With HSE06 on r2SCAN geometries, we obtain for an O atom (bonded to 1 Ga and 2 Zn; 1.99 Å from the defect) at an O vacancy holding two H (charge +2; as one H on metal and a hydroxyl; the missing O was bonded to 2 In, 1 Ga and 1 Zn; nearest metals Ga at 1.7 Å, Zn at 2.2 Å, In at 2.3 Å, In at 2.3 Å and In at 3.7 Å) in non-crystalline InGaZnO4 formed by cooling at 270 kelvin per picosecond (remark: such values missed their lab check; a learned potential made the glass) a quadrupole coupling C_Q of ¹⁷O of 4.64 MHz.